Calculated properties

Zn2Pt3La2 in P2_1/m, neutral La vacancy (12-fold site), 28-atom cell, from the pure elements | DFT-HSE06 (remark: doubtful: it includes the strain energy of another functional's geometry) | energy of formation: 3.06 eV
Au3RhIr3La8 in R-3m, neutral La vacancy (6-fold site), 30-atom cell, from the pure elements | DFT-PBEsol | energy of formation: 2.94 eV
ordered InP0.5Sb0.5 in P1, neutral Sb-on-In antisite (site 2 of 4), 32-atom cell, from the pure elements | DFT-r2SCAN (remark: doubtful) | energy of formation: 1.80 eV
ZnSrSbF in P4/nmm, neutral O interstitial defect, 32-atom cell, from the pure elements | rMS-RPBEl (remark: doubtful: it includes the strain energy of another functional's geometry) | energy of formation: -1.61 eV
Cu5AgPd2 in I4/mmm, neutral Ag vacancy, 32-atom cell, from the pure elements | DFT (LDA) (remark: doubtful: it includes the strain energy of another functional's geometry) | energy of formation: 1.64 eV
CaPt2B2C in I4/mmm, neutral B vacancy, 30-atom cell, from the pure elements | DFT (LDA) (remark: doubtful: it includes the strain energy of another functional's geometry) | energy of formation: 3.27 eV
Al6As5Sb in P3m1, neutral As-on-Al antisite (site 4 of 6), 48-atom cell, from the pure elements | MACE-MPA-0 (machine-learned potential) | energy of formation: 1.91 eV
ordered In0.5Al0.5As0.5Sb0.5 in R3m, neutral As interstitial, 28-atom cell, from the pure elements | SCAN (remark: doubtful: it includes the strain energy of another functional's geometry) | energy of formation: 2.55 eV
Pd2CaP2 in P2/m, neutral Ca vacancy, 30-atom cell, from the pure elements | PET-OMat-S (machine-learned potential) | energy of formation: 2.86 eV
Ti2TaSn in P42/mmc, neutral Sn vacancy, 32-atom cell, from the pure elements | DFT-r2SCAN | energy of formation: 4.46 eV
WSTe in P-6m2, neutral W vacancy (next to 6 S), 24-atom cell, from the pure elements | DFT (LDA) (remark: doubtful: it includes the strain energy of another functional's geometry) | energy of formation: 5.78 eV
SnGe5 in P-3m1, neutral Sn interstitial, 36-atom cell, Sn-rich | DFT-HSE06 (remark: doubtful: it includes the strain energy of another functional's geometry) | energy of formation: 2.32 eV
La5B2N4O2 in P-1, neutral O vacancy, 26-atom cell, from the pure elements | DFT-r2SCAN | energy of formation: 6.63 eV
Sc7P3 in P6_3mc, neutral Sc interstitial, 40-atom cell, Sc-rich | r²SCAN+rVV10 | energy of formation: 3.56 eV
Ir3Mn in I4/mmm, neutral Mn vacancy, 32-atom cell, Mn-rich | DFT-r2SCAN | energy of formation: 2.72 eV
ordered Mg0.25Cd0.75Se in P3m1, neutral Cd vacancy (site 2 of 3), 32-atom cell, from the pure elements | PET-OMat-S (machine-learned potential) | energy of formation: 3.14 eV
HfNi2Ge2 in P4/nmm, neutral Ni vacancy (5-fold site), 40-atom cell, from the pure elements | DFT (LDA) (remark: doubtful: it includes the strain energy of another functional's geometry) | energy of formation: 1.40 eV
ordered In0.75Al0.25As0.5Sb0.5 in Fmm2, neutral As vacancy, 32-atom cell, from the pure elements | r²SCAN+D3(BJ) | energy of formation: 2.93 eV
MoNbZrN3 in P-3m1, neutral Mo-on-Nb antisite, 48-atom cell, from the pure elements | PET-MAD-S 1.6 (machine-learned potential) | energy of formation: 2.11 eV
Hg3ZnS2Se2 in Pmm2, neutral Zn vacancy, 32-atom cell, from the pure elements | PET-OMat-S (machine-learned potential) | energy of formation: 2.71 eV
Al3ZnTi2 in P6_3/mmc, neutral Zn-on-Ti antisite, 36-atom cell, from the pure elements | DFT-PBEsol | energy of formation: 1.60 eV
TaTiGe in P31m, neutral Ti vacancy, 27-atom cell, from the pure elements | DFT-HSE06 (remark: doubtful: it includes the strain energy of another functional's geometry) | energy of formation: 1.28 eV
Al8CuPt2Ru in P422, neutral Ru-on-Pt antisite (next to 8 Al and 2 Cu), 24-atom cell, from the pure elements | DFT (LDA) | energy of formation: 0.87 eV
Al3MoTi4 in P4/mmm, neutral Al-on-Mo antisite, 32-atom cell, from the pure elements | r²SCAN+D3(BJ)-ATM | energy of formation: 0.20 eV
Pd3Pt3GeSi2 in P3, neutral Pt vacancy, 27-atom cell, from the pure elements | DFT-r2SCAN | energy of formation: 1.41 eV
ordered Cd0.8Hg0.2S0.4Se0.6 in Cm, neutral Se interstitial, 30-atom cell, from the pure elements | SCAN (remark: doubtful: it includes the strain energy of another functional's geometry) | energy of formation: 1.35 eV
Si6Ge5Sn in Pm, neutral Ge vacancy (site 2 of 5), 24-atom cell, from the pure elements | DFT-PBEsol | energy of formation: 1.61 eV
IrNiGe2Si2 in R-3m, neutral Ni vacancy, 24-atom cell, from the pure elements | DFT-HSE06 (remark: doubtful: it includes the strain energy of another functional's geometry) | energy of formation: 1.92 eV
SnAl2La5 in I4/mcm, neutral La vacancy (14-fold site), 32-atom cell, from the pure elements | DFT-HSE06 (remark: doubtful: it includes the strain energy of another functional's geometry) | energy of formation: 1.95 eV
RuRh5Pd2 in I4/mmm, neutral Pd vacancy, 32-atom cell, from the pure elements | DFT-r2SCAN | energy of formation: 1.62 eV
La2SrP2N6 in P-1, neutral La vacancy, 33-atom cell, from the pure elements | DFT-HSE06 (remark: doubtful: it includes the strain energy of another functional's geometry) | energy of formation: 7.60 eV
Sr2GeO4 in I4/mmm, neutral O vacancy (next to 2 Ge), 35-atom cell, from the pure elements | SevenNet-0 (machine-learned potential) | energy of formation: 4.38 eV